{"compound": "AgCuHgSnS4", "space_group": "I-4", "method": "r2SCAN+D3(BJ)", "atomic volume [Å3/atom]": 23}
{"compound": "AuCuDy2", "space_group": "Fm-3m", "system": "+3% shear strain between [110] and [001]", "method": "HSE", "computed energy gap [eV]": 0.0}
{"compound": "Al3BP3As", "space_group": "Pmm2", "system": "-0.75% biaxial strain in the (001) plane", "method": "GGA-PBEsol", "atomic volume [Å3/atom]": 18}
{"compound": "Ga2Pt2Zn", "space_group": "P-3m1", "method": "HSE", "elastic stiffness constant C33 [GPa]": 267.8, "elastic stiffness constant C44 [GPa]": 47.77, "νH": 0.349, "polycrystalline longitudinal elastic wave velocity vl [km s⁻¹]": 4.221, "polycrystalline transverse sound velocity [km s⁻¹]": 2.035, "ΘD (elastic) [K]": 268.7}
{"compound": "O2RbSc", "space_group": "P63/mmc", "system": "+2% uniaxial strain along [1-100], other dimensions held", "method": "HSE", "lowest ω_opt(Γ) (< 0 if imaginary) [cm^-1]": 66.01}
{"compound": "SrLaPd6Au4", "space_group": "Immm", "method": "HSE", "atomic volume [Å3/atom]": 20}
{"compound": "S3SeTeZn5", "space_group": "R3m", "method": "PET-OMat-S (machine-learned potential)", "lowest ω_opt(Γ) (< 0 if imaginary) [cm^-1]": 35.00, "mean κ_lat (T = 300 K) [W/m·K]": 6.838, "lattice thermal conductivity perpendicular to the c axis at 300 K [W/m·K]": 7.950, "lattice contribution to the c-axis thermal conductivity at 300 K [W/m·K]": 4.614, "lattice thermal conductivity (κxx + κyy + κzz)/3 at 300 K with one isotope per element [W/m·K]": 7.032}
{"compound": "Cl4S3Sc4Se", "space_group": "Fmm2", "method": "HSE06+D3", "computed energy gap [eV]": 2.9}
{"compound": "Nb2W", "space_group": "I4/mmm", "method": "GGA-PBEsol", "atomic volume [Å3/atom]": 17}
{"compound": "LaNbO6Pb2", "space_group": "I4/m", "method": "HLE16", "mean electronic dielectric constant ε∞": 5.889, "long-wavelength index of refraction (isotropic average)": 2.427, "signed birefringence (nε − nω)": 0.082}
{"compound": "Co4NbSc", "space_group": "F-43m", "system": "+2% biaxial strain in the (110) plane, other dimensions held", "method": "r²SCAN", "electronic DOS in a window of about ±0.2 eV centered on the Fermi energy [states/eV per atom]": 1.302, "strain-induced change in total energy [meV/atom]": 15.01, "average in-plane stress (tensile positive) [GPa]": 8.935}
{"compound": "MgHfSiO5", "space_group": "Cc", "system": "at 8 GPa", "method": "r²SCAN", "atomic volume [Å3/atom]": 11}
{"compound": "CI2N2Sr2", "space_group": "C2/m", "method": "PBE0", "computed energy gap [eV]": 5.8}
{"compound": "Al2Ga4N4PSb", "space_group": "Cm", "system": "+1.5% biaxial strain in the (100) plane", "method": "r2SCAN+SOC", "electronic DOS in a window of about ±0.4 eV centered on the Fermi energy [states/eV per atom]": 0.081, "strain-induced change in total energy [meV/atom]": 6.145, "average in-plane stress (tensile positive) [GPa]": 4.338}
{"compound": "Mg3NiRh2", "space_group": "Cmmm", "method": "LDA", "enthalpy of formation [eV atom⁻¹]": -0.4}
{"compound": "zinc(II) oxide", "space_group": "P3m1", "method": "GGA-PBEsol", "lowest ω_opt(Γ) (< 0 if imaginary) [cm^-1]": 55.19}
{"compound": "Ta3MoSiP3", "space_group": "Amm2", "method": "PBEsol+DMFT", "maximum PM-phase persistent d-shell moment [μB]": 0.040, "maximum short-time (τ = 0) d-shell moment [μB]": 1.732, "quasi-particle mass in units of the bare band mass": 1.023}
{"compound": "InS2Ta", "space_group": "P-6m2", "system": "+1.2% uniaxial strain along [0001]", "method": "PET-OMAD-S (machine-learned potential)", "strain-induced change in total energy [meV/atom]": 1.173, "uniaxial stress σ (positive in tension) [GPa]": 1.499}
{"compound": "NaTl2NbSe4", "space_group": "I-42m", "method": "GGA-PBEsol", "enthalpy of formation [eV atom⁻¹]": -0.7}
{"compound": "Y2ZrP3", "space_group": "I4/mmm", "method": "GGA-PBEsol", "remark": "without LO-TO splitting", "top zone-centre optical mode [cm^-1]": 337}
{"compound": "BiGeSeTe2", "space_group": "C2", "system": "+1% biaxial strain in the (001) plane, other dimensions held", "method": "rVV10", "strain-induced change in total energy [meV/atom]": 1.601, "average in-plane stress (tensile positive) [GPa]": 0.761}
{"compound": "Se4TiZr", "space_group": "P2/m", "system": "-2% uniaxial strain along [010]", "method": "rVV10", "remark": "without LO-TO splitting", "top zone-centre optical mode [cm^-1]": 270}
{"compound": "Sr2PdAg", "space_group": "P4/mmm", "method": "HISS", "ΘD (elastic) [K]": 179.2}
{"compound": "Pd2Sn2Sr", "space_group": "C2/m", "method": "AM05", "electronic DOS in a window of about ±0.2 eV centered on the Fermi energy [states/eV per atom]": 0.459}
{"compound": "C2SeSnZr4", "space_group": "P-6m2", "method": "GGA-PBEsol", "enthalpy of formation [eV atom⁻¹]": -1.1}
{"compound": "SSe3Sn5Te", "space_group": "I4mm", "method": "PET-OMAD-S (machine-learned potential)", "lowest ω_opt(Γ) (< 0 if imaginary) [cm^-1]": -57.19}
{"compound": "Pt5InAs", "space_group": "P4/mmm", "method": "r²SCAN", "crystallographic density Dx [g cm⁻³]": 16.84, "average distance from each atom to its closest neighbor [Å]": 2.614, "lattice constant a [Å]": 4.022, "lattice parameter c [Å]": 7.101, "avg. NN distance at the As site (8 neighbors) [Å]": 2.523, "expt.": "a = 3.997, c = 7.055 Å (tetragonal)"}
{"compound": "rhombohedral lanthanum orthoferrite", "space_group": "R-3c", "system": "-1% uniaxial strain along [0001]", "method": "HSE", "net spin moment [Bohr magnetons per atom]": 1.0, "expt.": "unstrained LaFeO3 (orthorhombic perovskite, Pnma): saturation moment per atom 0.0088 μB (single crystal, in a saturating field, weak ferromagnetic moment of canted antiferromagnet, bulk)"}
{"compound": "GeNiPd", "space_group": "P4/nmm", "method": "HSE", "computed energy gap [eV]": 0.0}
{"compound": "Ru2TiW", "space_group": "Cmcm", "method": "HISS", "computed energy gap [eV]": 0.0}
{"compound": "F4GaHg", "space_group": "P-1", "method": "RS-DDH", "computed lowest direct bandgap [eV]": 4.275}
{"compound": "CCr2LaSi2", "space_group": "P4/mmm", "system": "+1% uniaxial strain along [001]", "method": "r²SCAN", "mean ε_trans [%]": -0.154}